Ta2V3Mo6 (C2/m); r2SCAN; Ta-site V_zz: -1.91 ×10²¹ V/m²; electric field gradient asymmetry η at the tantalum nucleus: 0.02; unsigned quadrupole coupling constant (QCC) of Ta: 147 MHz; highest Ta NQR frequency: 31.4 MHz
Sr₂Pd₃PtSi₄ (P4̄m2, tetragonal); r2SCAN; Sr-site V_zz: 1.25 ×10²¹ V/m²; electric field gradient asymmetry η at the strontium nucleus: 0.52; unsigned quadrupole coupling constant (QCC) of Sr: 9.18 MHz; highest Sr NQR frequency: 1.50 MHz
CrNi₆Cu (P4/mmm, tetragonal); r2SCAN; Cr-site V_zz: 0.30 ×10²¹ V/m²; electric field gradient asymmetry η at the chromium nucleus: 0.00; unsigned quadrupole coupling constant (QCC) of Cr: 1.08 MHz; highest Cr NQR frequency: 0.542 MHz; Cu-site V_zz: 0.97 ×10²¹ V/m²; electric field gradient asymmetry η at the copper nucleus: 0.00
Cs₂NaRhCl₆ (Fm3̄m, cubic); r2SCAN+rVV10; Cs-site V_zz: 0.00 ×10²¹ V/m²; Na-site V_zz: 0.00 ×10²¹ V/m²; Rh-site V_zz: 0.00 ×10²¹ V/m²; Cl-site V_zz: 19.6 ×10²¹ V/m²; electric field gradient asymmetry η at the chlorine nucleus: 0.00; unsigned quadrupole coupling constant (QCC) of Cl: 38.8 MHz
La₂Ni₃AgSb₄ (P4̄m2, tetragonal); r2SCAN; La-site V_zz: -1.29 ×10²¹ V/m²; electric field gradient asymmetry η at the lanthanum nucleus: 0.89; unsigned quadrupole coupling constant (QCC) of La: 6.41 MHz; highest La NQR frequency: 1.26 MHz; Ag-site V_zz: -1.08 ×10²¹ V/m²; electric field gradient asymmetry η at the silver nucleus: 0.00
CaSnO₃ (Imma, orthorhombic); r2SCAN; Ca-site V_zz: -2.90 ×10²¹ V/m²; electric field gradient asymmetry η at the calcium nucleus: 0.50; unsigned quadrupole coupling constant (QCC) of Ca: 2.86 MHz; highest Ca NQR frequency: 0.598 MHz; Sn-site V_zz: -1.70 ×10²¹ V/m²; electric field gradient asymmetry η at the tin nucleus: 0.28
CaLaIn₄ (F4̄3m, cubic); r2SCAN; Ca-site V_zz: 0.00 ×10²¹ V/m²; La-site V_zz: 0.00 ×10²¹ V/m²; In-site V_zz: 7.46 ×10²¹ V/m²; electric field gradient asymmetry η at the indium nucleus: 0.00; unsigned quadrupole coupling constant (QCC) of In: 139 MHz; highest In NQR frequency: 23.2 MHz
CoNi₆Sn (P6̄m2, hexagonal); r2SCAN; Co-site V_zz: -1.25 ×10²¹ V/m²; electric field gradient asymmetry η at the cobalt nucleus: 0.00; unsigned quadrupole coupling constant (QCC) of Co: 12.7 MHz; highest Co NQR frequency: 2.72 MHz; Sn-site V_zz: 1.50 ×10²¹ V/m²; electric field gradient asymmetry η at the tin nucleus: 0.00
C₁₈H₉BF₁₀N₂ (P1̄, triclinic); r2SCAN+rVV10; B-site V_zz: -1.02 ×10²¹ V/m²; electric field gradient asymmetry η at the boron nucleus: 0.80; unsigned quadrupole coupling constant (QCC) of B: 1.00 MHz; highest B NQR frequency: 0.551 MHz
Co3Be2Si (P-3m1); r2SCAN; Be-site V_zz: 0.01 ×10²¹ V/m²; Si-site V_zz: 0.11 ×10²¹ V/m²; electric field gradient asymmetry η at the silicon nucleus: 0.00
BaZrS₃ (C2/m, monoclinic); r2SCAN+rVV10; Ba-site V_zz: 5.16 ×10²¹ V/m²; electric field gradient asymmetry η at the barium nucleus: 0.61; unsigned quadrupole coupling constant (QCC) of Ba: 29.4 MHz; highest Ba NQR frequency: 15.6 MHz
CaLaGa₃O₇ (Cmm2, orthorhombic); r2SCAN; Ca-site V_zz: -3.73 ×10²¹ V/m²; electric field gradient asymmetry η at the calcium nucleus: 0.14; unsigned quadrupole coupling constant (QCC) of Ca: 3.68 MHz; highest Ca NQR frequency: 0.788 MHz; La-site V_zz: -20.0 ×10²¹ V/m²; electric field gradient asymmetry η at the lanthanum nucleus: 0.15
C₁₄H₁₆O₄S (P1̄, triclinic); r2SCAN+rVV10; S-site V_zz: 16.2 ×10²¹ V/m²; electric field gradient asymmetry η at the sulfur nucleus: 0.64; unsigned quadrupole coupling constant (QCC) of S: 27.3 MHz; highest S NQR frequency: 14.5 MHz
LaMgPdGe₂ (I4̄m2, tetragonal); r2SCAN; Ge-site V_zz: 8.01 ×10²¹ V/m²; electric field gradient asymmetry η at the germanium nucleus: 0.82; unsigned quadrupole coupling constant (QCC) of Ge: 37.9 MHz; highest Ge NQR frequency: 5.96 MHz
(NH₄)₂MgF₄ (P2₁/c, monoclinic); r2SCAN+rVV10; N-site V_zz: 0.48 ×10²¹ V/m²; electric field gradient asymmetry η at the nitrogen nucleus: 0.77; unsigned quadrupole coupling constant (QCC) of N: 0.235 MHz; highest N NQR frequency: 0.222 MHz; Mg-site V_zz: -0.35 ×10²¹ V/m²; electric field gradient asymmetry η at the magnesium nucleus: 0.40
Ti₂Nb₈Mo (C2/m, monoclinic); r2SCAN; Ti-site V_zz: -0.47 ×10²¹ V/m²; electric field gradient asymmetry η at the titanium nucleus: 0.32; unsigned quadrupole coupling constant (QCC) of Ti: 2.81 MHz; highest Ti NQR frequency: 0.596 MHz; Mo-site V_zz: 2.28 ×10²¹ V/m²; electric field gradient asymmetry η at the molybdenum nucleus: 0.73
LaSc₄Pd₅ (P4/mmm, tetragonal); r2SCAN; La-site V_zz: -20.9 ×10²¹ V/m²; electric field gradient asymmetry η at the lanthanum nucleus: 0.00; unsigned quadrupole coupling constant (QCC) of La: 104 MHz; highest La NQR frequency: 22.3 MHz
NiSnF₆ (R3̄, rhombohedral); r2SCAN+U; F-site V_zz: 13.9 ×10²¹ V/m²; electric field gradient asymmetry η at the fluorine nucleus: 0.25
RhSe (Cmcm, orthorhombic); r2SCAN+rVV10; Rh-site V_zz: 2.02 ×10²¹ V/m²; electric field gradient asymmetry η at the rhodium nucleus: 0.66; Se-site V_zz: -9.24 ×10²¹ V/m²; electric field gradient asymmetry η at the selenium nucleus: 0.20
Ta₃VGa₂C₂ (P3m1, trigonal); r2SCAN; V-site V_zz: 0.50 ×10²¹ V/m²; electric field gradient asymmetry η at the vanadium nucleus: 0.02; unsigned quadrupole coupling constant (QCC) of V: 0.624 MHz; highest V NQR frequency: 0.134 MHz
NaLa₂TaO₆ (P2₁/c, monoclinic); r2SCAN; Na-site V_zz: -0.33 ×10²¹ V/m²; electric field gradient asymmetry η at the sodium nucleus: 0.68; unsigned quadrupole coupling constant (QCC) of Na: 0.824 MHz; highest Na NQR frequency: 0.443 MHz; La-site V_zz: -13.4 ×10²¹ V/m²; electric field gradient asymmetry η at the lanthanum nucleus: 0.53
Rb₃LiNp₂S₆ (C2/m, monoclinic); r2SCAN+rVV10; Li-site V_zz: 0.036 ×10²¹ V/m²; electric field gradient asymmetry η at the lithium nucleus: 0.49; unsigned quadrupole coupling constant (QCC) of Li: 0.035 MHz; highest Li NQR frequency: 0.018 MHz
Y₂Zn₃Ge (Pmm2, orthorhombic); r2SCAN; Ge-site V_zz: -4.90 ×10²¹ V/m²; electric field gradient asymmetry η at the germanium nucleus: 0.07; unsigned quadrupole coupling constant (QCC) of Ge: 23.2 MHz; highest Ge NQR frequency: 3.87 MHz
C₁₄H₁₁O₄Rb (C2/c, monoclinic); r2SCAN+rVV10; Rb-site V_zz: -3.54 ×10²¹ V/m²; electric field gradient asymmetry η at the rubidium nucleus: 0.78; unsigned quadrupole coupling constant (QCC) of Rb: 11.4 MHz; highest Rb NQR frequency: 6.26 MHz
Ta5GaSn2 (I4/mcm); r2SCAN; Ga-site V_zz: 4.53 ×10²¹ V/m²; electric field gradient asymmetry η at the gallium nucleus: 0.00; unsigned quadrupole coupling constant (QCC) of Ga: 18.8 MHz; highest Ga NQR frequency: 9.38 MHz; Sn-site V_zz: 12.3 ×10²¹ V/m²; electric field gradient asymmetry η at the tin nucleus: 0.10
BiIn4SnSe8 (R3m); r2SCAN+rVV10; Bi-site V_zz: -6.88 ×10²¹ V/m²; electric field gradient asymmetry η at the bismuth nucleus: 0.00; unsigned quadrupole coupling constant (QCC) of Bi: 70.2 MHz; highest Bi NQR frequency: 11.7 MHz; Sn-site V_zz: -1.38 ×10²¹ V/m²; electric field gradient asymmetry η at the tin nucleus: 0.00
YSc₂ (R3̄m, rhombohedral); r2SCAN; Y-site V_zz: -1.35 ×10²¹ V/m²; electric field gradient asymmetry η at the yttrium nucleus: 0.00; Sc-site V_zz: 0.17 ×10²¹ V/m²; electric field gradient asymmetry η at the scandium nucleus: 0.00; unsigned quadrupole coupling constant (QCC) of Sc: 0.885 MHz; highest Sc NQR frequency: 0.190 MHz
C₁₀H₉CdNO₈ (P1̄, triclinic); r2SCAN+rVV10; N-site V_zz: -1.93 ×10²¹ V/m²; electric field gradient asymmetry η at the nitrogen nucleus: 0.31; unsigned quadrupole coupling constant (QCC) of N: 0.952 MHz; highest N NQR frequency: 0.789 MHz; Cd-site V_zz: -8.10 ×10²¹ V/m²; electric field gradient asymmetry η at the cadmium nucleus: 0.32
ZrTi₂InC (P4/mmm, tetragonal); r2SCAN; Zr-site V_zz: -19.3 ×10²¹ V/m²; electric field gradient asymmetry η at the zirconium nucleus: 0.00; unsigned quadrupole coupling constant (QCC) of Zr: 82.2 MHz; highest Zr NQR frequency: 24.7 MHz; Ti-site V_zz: -11.7 ×10²¹ V/m²; electric field gradient asymmetry η at the titanium nucleus: 0.24
BaRhSn₄ (Cmcm, orthorhombic); r2SCAN; Ba-site V_zz: 2.79 ×10²¹ V/m²; electric field gradient asymmetry η at the barium nucleus: 0.85; unsigned quadrupole coupling constant (QCC) of Ba: 15.9 MHz; highest Ba NQR frequency: 8.85 MHz; Rh-site V_zz: 2.47 ×10²¹ V/m²; electric field gradient asymmetry η at the rhodium nucleus: 0.28
LuSbI6 (C2); r2SCAN+rVV10; Lu-site V_zz: -0.39 ×10²¹ V/m²; electric field gradient asymmetry η at the lutetium nucleus: 0.43; unsigned quadrupole coupling constant (QCC) of Lu: 32.6 MHz; highest Lu NQR frequency: 6.86 MHz; Sb-site V_zz: -1.28 ×10²¹ V/m²; electric field gradient asymmetry η at the antimony nucleus: 0.20
Mg₂Pd₆B (Fm3̄m, cubic); r2SCAN; Mg-site V_zz: 0.00 ×10²¹ V/m²; Pd-site V_zz: -3.37 ×10²¹ V/m²; electric field gradient asymmetry η at the palladium nucleus: 0.00; unsigned quadrupole coupling constant (QCC) of Pd: 53.8 MHz; highest Pd NQR frequency: 16.2 MHz; B-site V_zz: 0.00 ×10²¹ V/m²